{"formula": "hexagonal ZrTiSi", "sg": "P-62m", "xc": "r²SCAN-L", "E_f [eV per atom]": -0.78}
{"formula": "tetragonal Hg5Zn2Se7", "sg": "I-4m2", "xc": "rev-vdW-DF2", "E_f [eV per atom]": -0.29}
{"formula": "monoclinic Na2AgAuF4", "sg": "Pm", "xc": "SOGGA", "E_f [eV per atom]": -1.60}
{"formula": "Hf2ZrTi3N6", "sg": "C2/m", "xc": "PET-OMat-S (machine-learned potential)", "E_f [eV per atom]": -1.77}
{"formula": "Ca2SeTe", "sg": "P-6m2", "xc": "PET-OMAD-S (machine-learned potential)", "E_f [eV per atom]": -1.66}
{"formula": "HfZrAg10", "sg": "I4/mmm", "xc": "r²SCAN+rVV10", "E_f [eV per atom]": 0.02}
{"formula": "orthorhombic AgAlSSe", "sg": "I212121", "xc": "PET-MAD-S 1.6 (machine-learned potential)", "E_f [eV per atom]": -0.83}
{"formula": "triclinic Zn2SiSeS3", "sg": "P1", "xc": "PET-OMAD-S (machine-learned potential)", "E_f [eV per atom]": -0.70}
{"formula": "Ag2AlBS4", "sg": "I-4", "xc": "LAK", "remark": "doubtful: it includes the strain energy of another functional's geometry", "E_f [eV per atom]": -0.68}
{"formula": "orthorhombic Sn2HfSiO8", "sg": "Cmmm", "xc": "DFT-PBEsol", "E_f [eV per atom]": -2.41}
{"formula": "BaCaCu4Si4", "sg": "Cmmm", "xc": "DFT (LDA)", "remark": "doubtful: it includes the strain energy of another functional's geometry", "E_f [eV per atom]": -0.35}
{"formula": "tetragonal Al3P2As", "sg": "I-4m2", "xc": "SCAN+rVV10", "E_f [eV per atom]": -0.68}
{"formula": "tetragonal Lu2PdAg", "sg": "P4/mmm", "xc": "DFT-PBEsol", "E_f [eV per atom]": -0.61}
{"formula": "monoclinic ordered Sr0.75Ca0.25Ag2", "sg": "Cm", "xc": "SevenNet-l3i5 (machine-learned potential)", "E_f [eV per atom]": -0.30}
{"formula": "V2RhC", "sg": "R-3m", "xc": "mBEEF", "remark": "doubtful: it includes the strain energy of another functional's geometry", "E_f [eV per atom]": -0.52}
{"formula": "tetragonal CoNi2Cu", "sg": "P4/mmm", "xc": "DFT-PBEsol", "E_f [eV per atom]": 0.01}